Calculated properties

amorphous SiO2 surface with an OH density of 4.1 nm⁻², Mo(CO)6 adsorbed on a full inhibitor layer of bis(dimethylamino)dimethylsilane (bound by SiMe2(NMe2)2 + H* → SiC4H12N* + C2H7N; 2.1 per nm²), A = 1.45 nm² per cell | rev-vdW-DF2//r²SCAN+rVV10 (remark: not checked against measurements; one patch of a glass that a learned potential made; the slab has a lower form) | adsorption energy of the intact molecule, negative when bound: -0.45 eV
W (110), bare, MoCl5 adsorbed on a full inhibitor layer of bis(dimethylamino)dimethylsilane (bound by SiMe2(NMe2)2 → SiC4H12N* + C2H6N*; 1.3 per nm²), less one molecule per cell,, A = 1.48 nm² per cell | r²SCAN+rVV10 (remark: not checked against measurements) | adsorption energy of the intact molecule, negative when bound: -6.62 eV
bare TiN(100), (1-ethyl-1,4-cyclohexadiene)(ethylbenzene)ruthenium adsorbed on a full inhibitor layer of butylphosphonic acid (bound by BuPO3H2 → PC4H10O3* + ½ H2; 5.6 per nm²), 1.78 nm² cell | r²SCAN+rVV10 (remark: not checked against measurements; its electronic state is in doubt) | adsorption energy of the intact molecule, negative when bound: -0.52 eV
amorphous Si3N4 with 4.3 NH2 and 4.3 NH per nm², RuO4 adsorbed on a full inhibitor layer of butyltrihydroxysilane (bound by Si(nBu)(OH)3 + NH2* → SiC4H11O3* + NH3; 3.4 per nm²), less one molecule per cell,, 1.16 nm² cell | rev-vdW-DF2//r²SCAN+rVV10 (remark: not checked against measurements; one patch of a glass that a learned potential made; the reference layer relaxed to a lower form; the slab has a lower form) | adsorption energy of the intact molecule, negative when bound: -0.75 eV
amorphous HfO2 surface with an OH density of 6.7 nm⁻², acetylacetone (enol) adsorbed, A = 1.19 nm² per cell | rev-vdW-DF2//r²SCAN+rVV10 (remark: not checked against measurements; one patch of a glass that a learned potential made) | adsorption energy of the intact molecule, negative when bound: -1.16 eV
bare Cu(111), tricarbonyl(1,3-cyclohexadiene)ruthenium adsorbed, 0.88 nm² cell | rev-vdW-DF2//r²SCAN+rVV10 (remark: this method missed its lab check on desorption; a lower, reacted state exists) | adsorption energy of the intact molecule, negative when bound: -0.60 eV
Ru (0001), bare, HfCl4 adsorbed on a full inhibitor layer of pentanenitrile (bound by BuCN → C5H8N* + ½ H2; 2.5 per nm²), A = 1.57 nm² per cell | optB88-vdW//r²SCAN+rVV10 (remark: not checked against measurements; the inhibitors move aside, over an unknown barrier) | adsorption energy of the intact molecule, negative when bound: -2.16 eV
amorphous Ta2O5 with 4.7 OH per nm², dimethylbis(methylcyclopentadienyl)hafnium adsorbed, 1.27 nm² cell | r²SCAN+rVV10 (remark: not checked against measurements; one patch of a glass that a learned potential made; the slab has a lower form) | adsorption energy of the intact molecule, negative when bound: -1.45 eV
amorphous Al2O3 surface with an OH density of 7.2 nm⁻², SiCl4 adsorbed, A = 1.11 nm² per cell | r²SCAN+rVV10 (remark: not checked against measurements; includes a surface proton's move; one patch of a glass that a learned potential made; the slab has a lower form) | adsorption energy of the intact molecule, negative when bound: -0.92 eV
Mo (110), bare, tetrakis(dimethylamido)molybdenum adsorbed on a full inhibitor layer of acetic acid (bound by AcOH → C2H3O* + O* + ½ H2; 3.9 per nm²), less one molecule per cell,, A = 1.54 nm² per cell | rev-vdW-DF2//r²SCAN+rVV10 (remark: not checked against measurements; its electronic state is in doubt; the adsorbed precursor is ionized, so this holds only at about one per cell) | adsorption energy of the intact molecule, negative when bound: -1.44 eV
amorphous MoO3 slab with a surface OH density of 4.1 per nm², modeling the native oxide on molybdenum, tricarbonyl(trimethylenemethane)ruthenium adsorbed, A = 1.46 nm² per cell | rev-vdW-DF2//r²SCAN+rVV10 (remark: not checked against measurements; one patch of a glass that a learned potential made) | adsorption energy of the intact molecule, negative when bound: -0.65 eV